Calculated properties

NiAuCu$_2$ (R3m) by GGA-PBEsol → electronic density of states near the Fermi level (within about 0.2 eV) 0.582 states/eV per atom, average band velocity magnitude at E$_F$ 5.032 10⁵ m/s, spin polarization near the Fermi level -18.42 %, max. atomic spin moment m$_s$ 0.203 μB